First-principles data

Compound, Symmetry, System, Method, High-frequency dielectric constant used as input to AMSET
In4S3, "Pnnm, orthorhombic", "temperature: 600, bands: hse06, carriers: electrons, doping: 19", perturbation theory (r²SCAN), 9.9
K4ZnGa12P10, "I-43m, cubic", "temperature: 600, bands: hse06, carriers: electrons, doping: 19", perturbation theory (r²SCAN), 10.9
Sr2HgAs2, "Cmc21, orthorhombic", -, perturbation theory (r²SCAN), 10.9
Ba3Bi2, "Pnma, orthorhombic", "temperature: 300, bands: hse06, carriers: holes, doping: 19", perturbation theory (r²SCAN), 10.1
Ra2HgSn, Fm-3m, "temperature: 600, bands: hse06, carriers: holes, doping: 19", perturbation theory (r²SCAN), 32.8
Y3Au3Sb4, "I-43d, cubic", "temperature: 300, bands: hse06, carriers: electrons, doping: 19", perturbation theory (r²SCAN), 22.6
Cs4TiSiAs4, "I222, orthorhombic", "temperature: 900, bands: hse06, carriers: holes, doping: 19", perturbation theory (r²SCAN), 5.9
Se3S, "P3121, trigonal", "temperature: 600, bands: hse06, carriers: holes, doping: 19", perturbation theory (r²SCAN), 6.8
CuTeSeI, "P21/c, monoclinic", "temperature: 600, bands: hse06, carriers: holes, doping: 19", perturbation theory (r²SCAN), 9.4
Mo4SiO8, F-43m, "temperature: 900, bands: hse06, carriers: electrons, doping: 19", perturbation theory (r²SCAN), 6.7
(Se4S2)(Se6)2, "P-1, triclinic", -, perturbation theory (r²SCAN), 7.2
Ti3Nb3SbTe13, "R3m, rhombohedral", "temperature: 600, bands: hse06, carriers: holes, doping: 21", perturbation theory (r²SCAN), 24.4